## amorphous In-Ga-Zn oxide (In:Ga:Zn = 4:1:1), O atom (bonded to 4 In; 3.35 Å from the defect) at an O vacancy holding one H (charge +1; as H on metal; the missing O was bonded to 3 In; nearest metals In at 2.1 Å, In at 2.2 Å, In at 2.2 Å, In at 3.0 Å and In at 3.5 Å)
r²SCAN results
remark: such values missed their lab check; a learned potential made the glass
C_Q (e²qQ/h) of ¹⁷O: -3.25 MHz
EFG tensor asymmetry: 0.66

## V_Ge center in the near-interface region of SiO2-on-Si0.5Ge0.5(001) with Si0.5Ge0.5 strained in plane to Si, 2.0 Å from interface 2 on the Si0.5Ge0.5 side, at a site with 1 Ge and 3 Si nearest neighbours
HSE06 results
remark: one site in one model; a metastable level; the defect moves or rebonds away from this site; a nearby site is lower; a lower state of another sort isn't counted; includes a wider rearrangement of the stack; its rebonding leaves an atom further out short of a bond; not converged with the cell's size; this method missed its lab check; includes rebonding
vertical transition level relative to the valence band maximum of Si0.5Ge0.5, q = -3 → -2: 0.80 eV
offset ΔQ of the potential energy minima in the configuration coordinate diagram, -2/-3: 31.6 amu^½ Å

## protonolysis reaction VCl4 + (CH3)2NNH2 → V(CH3N(CH3)NH)Cl3 + HCl in the gas phase
ωB97X-D3(BJ) results
length of the reacting V–Cl bond in the first reactant: 2.12 angstrom
Mayer bond order (MBO) of the reactive V–Cl bond in the first reactant: 1.20
Hirshfeld atomic charge on vanadium in reactant 1: 0.34 e
length of the reacting H–N bond in the second reactant: 1.01 angstrom
Mayer bond index for the H-N bond that reacts in the second reactant: 0.99

## bare W(110), ordered monolayer of the thiol C18H38S (R-SH → RS* + ½ H2, R = octadecyl), 4.04 molecules per nm², 2 per cell
optB88-vdW on rev-vdW-DF2 geometries results
remark: not checked against measurements
energy of reaction per attached molecule starting from the unfunctionalised substrate and the gas (negative if downhill): -4.34 eV

## gaseous NbPhCl4, name: tetrachloro(phenyl)niobium
ωB97M-V without VV10//ωB97X-D3(BJ) results
dipole moment μ: 2.38 D

## amorphous As2Se3, one N2 molecule, at one cell's bottleneck, centred 2.36 Å from the nearest atom of the undisturbed glass, closest contact N to Se 2.76 Å
transition-state theory on r2SCAN+rVV10 results
remark: not checked against measurements; a learned potential made the glass; one of the path's saddles is unconfirmed, so the barrier may be too low; a lower path may be missing; uncertain by an order of magnitude or more; a real film may be far more permeable
log_10 of the 25 °C dilute-gas permeability through that cell, expressed in mol s⁻¹ m⁻¹ Pa⁻¹: -33.3
log_10 of the 200 °C dilute-gas permeability through that cell, expressed in mol s⁻¹ m⁻¹ Pa⁻¹: -26.5
log_10 of the 400 °C dilute-gas permeability through that cell, expressed in mol s⁻¹ m⁻¹ Pa⁻¹: -23.0

## monoclinic ZrO2 [P21/c], Mg on Zr's site next to a vacancy of O, charge -1, spin 1/2, on the O site with 3 Zr at a mean 2.09 Å, about C1 symmetry, nucleus: Zr with 6 O at 2.05 to 2.26 Å, 3.43 Å from the atom with the most spin
r2SCAN on HSE06 geometries results
remark: not checked against measurements
quadrupole interaction constant eQV_zz/h for zirconium-91: -44.7 MHz

## single C atom inserted into amorphous Ta50Si20N30, averaged over supercells, no ZPE correction
PBEsol on rescaled r2SCAN geometries results
remark: not checked against measurements; a cell of the glass isn't fully settled; the settled glass's own saddles weren't calculated, which makes the barrier unsure; for H in metallic glasses such barriers are mostly above the measured ones; a learned potential made the glass
Ea,perm per atom (diamond reference): 2.09 eV

## In-Ga-O in the amorphous phase (In:Ga at. ratio 1:1), hydroxyl's H at interstitial H (charge +1)
r²SCAN results
remark: such values missed their lab check, which had only other elements; a learned potential made the glass; some sites include a lasting rearrangement of the glass
average of abs(C_Q) for hydrogen-2 over the 5 sites where the O it is bound to is bonded to 3 In: 0.233 MHz
unsigned quadrupolar coupling C_Q of the ²H nucleus, average of the 9 sites where its oxygen atom has bonds to 1 In and 1 Ga: 0.212 MHz

## aqueous oxidation of the Si-Si bond of SiF3-SiF3 (a cluster model of silicon) by peracetic acid, multistep oxidation in 1 M etchant with 3 extra explicit solvent waters
r2SCAN-D4/SMD//B3LYP-D4 results
remark: this method missed its lab check; the change with temperature is unreliable
common logarithm of the transition-state theory (TST) rate per bond per second in 1 molar etchant at 80 °C: 9.9

## InAlP2 [P-4m2], B on P's site
HSE06 results
ZPL of the conduction-band-to-defect transition (initial charge state -1): 1.26 eV
dFC (electron capture, initial charge state -1): 0.30 eV
mean phonon energy Eph for capture of an electron by the -1 charge state: 37 meV
lower bound on the HR factor for electron capture at charge -1: 8.1
configuration-coordinate crossing-point barrier for electron capture by the -1 charge state: 0.76 eV
PL band maximum ħω_max for radiative capture of a CBM electron in charge state -1: 0.96 eV

## a-In–Ga–Zn–O with cation ratio In:Ga:Zn = 1:2:1, O atom (bonded to 2 In and 2 Ga; 2.98 Å from the defect) at an O vacancy holding one H (charge -1; as H on metal; the missing O was bonded to 1 In, 1 Ga and 1 Zn; nearest metals Zn at 1.7 Å, Ga at 1.9 Å, In at 2.6 Å, Ga at 3.0 Å and Ga at 3.4 Å)
LAK on r2SCAN geometries results
remark: such values missed their lab check; a learned potential made the glass; it may ionize in a larger cell; metals trap two of the electrons, and in HSE06 such forms are almost never as stable as charge +1; the sign means little, as η is near 1
C_Q (e²qQ/h) of ¹⁷O: 2.04 MHz

## aqueous oxidation of the Ge-Si bond of Ge(OH)-Si at a corner of a ten-atom cage cut from silicon and capped with H, as on a (111) face, with Si elsewhere (a cluster model of SiGe) by H2O2, multistep oxidation in 1 M etchant with 3 extra explicit solvent waters
r2SCAN-D4/SMD//B3LYP-D4 results
remark: this method missed its lab check
Gibbs energy ΔG of the post-reactive complex relative to the reactants at infinite separation (25 °C): -403.0 kJ mol⁻¹

## [Ce(NO3)(H2O)7]2+ cation in aqueous media, capped square antiprismatic, doublet, ligand bound by 2 O; ligand, in any protonation state: nitrate
B3LYP-D4/C-PCM with 12 explicit outer waters results
dav(Ce–O_ligand): 2.744 angstrom
average Ce–OH₂ bond length: 2.578 angstrom
number of solute–outer water hydrogen bonds with the solute as donor: 14
hydrogen-bond number NHB (donor: outer waters, acceptor: solute): 5

## Nb4N3 [I4/mmm], In_N, lowest-energy inequivalent site
r²SCAN results
remark: not checked against measurements
defect formation energy of dissolved In, chemical potentials set by bulk In and N2: 9.98 eV

## a-In–Ga–Zn–O with cation ratio In:Ga:Zn = 3:2:1, O atom (bonded to 3 In and 1 Ga; 3.70 Å from the defect) at interstitial H (charge +1; as a hydroxyl; nearest metals Ga at 2.5 Å, In at 2.6 Å, Ga at 2.6 Å, In at 2.7 Å and In at 2.8 Å)
r²SCAN results
remark: such values missed their lab check; a learned potential made the glass
C_Q (e²qQ/h) of ¹⁷O: 1.57 MHz
EFG tensor asymmetry: 0.88

## C-type scandium oxide, Bi_Sc, lattice site of multiplicity 8 and Wyckoff letter a, bonded to 6 O, bond lengths averaging 2.12 Å
r2SCAN with HSE06 band edges results
remark: a further charge may be stable
q_max (stable charge states): 2 e
lower end of the stable charge-state range: -2 e

## N2H4 adsorbed on Ir(111) precovered with 1.9 acac per nm², 1.61 nm² cell, acac: acetylacetonate
r2SCAN+rVV10//rev-vdW-DF2 results
remark: the same calculation in rev-vdW-DF2 missed its lab check on clean surfaces
adsorption energy (negative values indicate binding): -1.81 eV

## Br-terminated Ge(100)-(2×1) (one Br per dimer atom), etch step (*Ge)2GeBr2 → the surface without it + GeBr2(g) (GeBr2 leaving; once the site has reacted with 1 Br2), in-plane cell area of 1.28 nm²
rev-vdW-DF2//r2SCAN+rVV10 results
remark: r2SCAN+rVV10 missed its lab check on desorption; includes the strain of a crowded layer; one ligand starts as a bridge to another atom; other bonds change too
desorption energy of the gas-phase product: 0.34 eV

## quartz (silica) [P3221], (Zr_Si–Na_i) defect complex, defect charge 0, electron spin 1/2, point symmetry ~C1
r2SCAN on HSE06 geometries results
remark: this charge is never the stable one
summed spin population Σρ(Na): 0.01 electrons
summed spin population Σρ(O): 0.31 electrons
summed spin population Σρ(Si): 0.03 electrons
summed spin population Σρ(Zr): 0.65 electrons

## h-boron nitride, (O_N–O_N) defect complex, defect charge 0, point-group symmetry C1, measured lattice constants
PBEsol results
⟨d(O–B)⟩ (2 neighbors, defect O with the larger minimum O–B distance): 1.386 angstrom
⟨d(O–B)⟩ (2 neighbors, defect O with the smaller minimum O–B distance): 1.392 angstrom

## amorphous In-Zn oxide (In:Zn = 5:1), O atom (bonded to 3 In and 1 Zn; 2.83 Å from the defect) at an O vacancy holding one H (charge +1; as H on metal; the missing O was bonded to 3 In; nearest metals In at 1.9 Å, In at 2.0 Å, In at 2.1 Å, Zn at 3.5 Å and In at 3.5 Å)
r²SCAN results
remark: not checked against measurements; a learned potential made the glass; without the cell's charged background, about 0.2 eV higher per unit of positive charge; with the core hole its sign may differ
initial-state contribution to the O 1s binding energy shift from the average over O atoms in the defect-free film: 0.52 eV
O 1s binding energy shift without final-state effects, relative to the same atom in the absence of the defect: -0.24 eV

## GaP (gallium phosphide), Ge_P, charge -1, atom: Ga with 1 Ge at 2.37 Å and 3 P at 2.37 Å, 2.4 Å from the defect
r2SCAN ΔSCF results
remark: such values missed their lab check, which had only other elements; one k-point can split like atoms by about 0.3 eV
Ga 2p BE shift vs. pristine crystal: -0.74 eV
initial-state term of ΔEB(Ga 2p) (defective minus perfect crystal): -0.67 eV
final-state relaxation contribution to the Ga 2p BE shift from the perfect-lattice value: -0.07 eV

## gas-phase dissociation MnCp(CO)(PF3) → MnCp(PF3) + CO
B2GP-PLYP-D3(BJ)//ωB97X-D3(BJ) results
remark: not checked against measurements; a ground state's spin is unsure; spin-contaminated
bond cleavage energy at 0 K: 1.83 eV